Calculated properties

formula; space group; system; theory; remark; result
AgTlO2 (silver thallium oxide); R-3m; Au substitutional on Ag (AuAg), 25% Au-doped; AM05; -; density of states within about 0.4 eV of the Fermi level 0.298 states/eV per atom
Hf2ZrN2 (hafnium zirconium nitride); R3m; (11-20) face, 9.6 Å thick film; DFT-PBEsol; -; work function 3.4 eV
C14 Laves phase ScTc2; P63/mmc; neutral Tc vacancy (6-fold site), 36-atom cell; DFT-r2SCAN; -; "mean outward shift of the defect site's first shell of neighbours -0.084 Å; largest shift of a host atom 0.087 Å"
Sb1 Se2; R-3m; 2D sheet, 4 monolayers; HSE06+D3(BJ); -; density of states within about 0.2 eV of the Fermi level 0.563 states/eV per atom
Ag-Zn-Ga compound Ag8Zn2Ga; -; (001)-oriented slab, around 12 Å in thickness, indices relative to the ordered structure's axes; DFT-HSE06; -; work function 4.1 eV
Sc4Ir3; R-3m; (0001) surface, 21.9 Å film; DFT-r2SCAN; -; surface energy 1.1 J/m2
TaS2H; R3m; neutral S vacancy (site 2 of 2), 28-atom cell, from the pure elements; MS-B86bl; doubtful: it includes the strain energy of another functional's geometry; formation energy 2.3 eV
GaAl3P3As; Cm; neutral Al vacancy (next to 1 As and 3 P), 32-atom cell, from the pure elements; r2SCAN+rVV10; -; formation energy 5.5 eV